Fe4Co8Ga3Ge [R-3m, #166]
functional: r2SCAN
V/N: 11 Å³/atom